Simulation summary

compound; space group; system; method; remark; result
GaAs; F-43m; substitutional Mn on the Ga site at the Ga core of the undissociated 60° dislocation, Burgers vector 1/2⟨110⟩, line along ⟨110⟩, glide plane (111), core structure: glide set, with a 5/7 ring and a single period, one defect per 16.0 Å of line; HSE06 on r2SCAN geometries; not checked against measurements; "lowest-formation-energy charge state in the dislocation core, E_F at midgap -1 e; thermodynamically stable defect charge state in bulk, midgap Fermi level -1 e; (0/-1) transition level above the bulk valence band maximum for the defect in bulk material 0.09 eV"
Ru in place of one Si atom in the top plane of the Si-terminated C49-TiSi2(021) surface; -; axes a < c < b, Ru relaxes off the site; rev-vdW-DF2; the real surface would probably be partly covered by its own adatoms; "vertical offset of Ru above the highest atoms of the clean substrate 0.07 Å; Ru displacement from the ideal lattice site 0.86 Å; Ru–Ti nearest-neighbour distance 2.43 Å; Ru–Si nearest-neighbour distance 2.45 Å; net Bader charge of Ru -0.75 e; largest atomic displacement in the host lattice 0.19 Å"